Simulation summary

crystal & case & theory & result \\
\hline
hydroxylated α-Al2O3(0001), with 15.3 bridging OH per nm² & reaction O-H* + SiI4 → O-SiI3* + HI (first ligand exchange), 1.37 nm² cell & r2SCAN+rVV10 & length of the new Si-O bond in the product 1.58 Å \\
bare monoclinic ZrO2(-111) & reaction SiH3(NiPr2) → SiH3* + NiPr2* (dissociative adsorption), 1.33 nm² cell & r2SCAN+rVV10 & length of the new Si-O bond in the product 1.64 Å; length of the new N-Zr bond in the product 2.47 Å \\